cubic LiCa4B3N6 (Im-3m, #229) by DFT-LDA (remark: doubtful: it includes the strain energy of another functional's geometry) => formation energy per atom -1.38 eV/atom
ZrTiCl6 (P-31m) by PBE+D3(BJ) => formation energy per atom -1.80 eV/atom
CoAgCu2Al6 (P3m1) by DFT (PBEsol) => formation energy per atom -0.26 eV/atom
half-Heusler HfNiSi by DFT (PBE) (remark: doubtful: it includes the strain energy of another functional's geometry) => formation energy per atom -0.80 eV/atom